{"compound": "bare GaSb(110)", "system": "reaction SbH3(g) → SbH2* + H* (dissociative adsorption; SbH2 goes to the Ga atom and H to the Sb atom) at two bonded surface atoms (bare Ga and bare Sb), surface supercell of 1.58 nm²", "method": "r2SCAN+rVV10", "remark": "this method missed its lab check on barriers", "activation barrier from the adsorbed state [eV]": 0.81, "TS energy vs. separated reactants [eV]": 0.18, "backward reaction barrier [eV]": 0.59}
{"compound": "amorphous InGaZnO4 of low density (5.53 g/cm³)", "system": "H atom (neighbours Zn at 1.63 Å (which has 3 O), In at 1.89 Å (5 O); nearest O at 2.70 and 2.74 Å) at an O vacancy holding one H (charge -1; as H on metal; the missing O was bonded to 3 In and 1 Zn; nearest metals Zn at 2.1 Å, In at 2.3 Å, In at 2.5 Å, In at 2.5 Å and In at 2.8 Å)", "method": "r²SCAN", "remark": "such values missed their lab check, which had only other elements; a learned potential made the glass; it may ionize in a larger cell; metals trap two of the electrons, and in HSE06 such forms are almost never as stable as charge +1", "²H quadrupole coupling constant C_Q [MHz]": 0.075, "electric-field-gradient (EFG) asymmetry η": 0.20}
{"compound": "Bi_2 on clean rutile TiO2(110)", "system": "putative global minimum, unreacted with the surface", "method": "rev-vdW-DF2", "remark": "the same calculation in r2SCAN+rVV10 missed its lab check; depends on the slab's thickness", "energy gain per atom on clustering of isolated adatoms (positive if clustering is favorable) [eV]": 0.83, "dissociation energy for loss of one atom as an isolated adatom [eV]": 1.66, "average binding energy per atom of the supported cluster, free-atom reference (positive = bound) [eV]": 1.94}
{"compound": "TiC", "space_group": "No. 225", "system": "Ga diffusing by the vacancy mechanism, on the C sublattice, in a pair with one C vacancy", "method": "r²SCAN", "Ga magnetic moment in the lowest-energy configuration [Bohr magnetons]": 0, "relaxation volume in the lowest-energy state [Å³]": 12.5, "minimum Ga-Ti distance in the ground state [Å]": 2.38, "minimum Ga-C distance in the ground state [Å]": 3.06}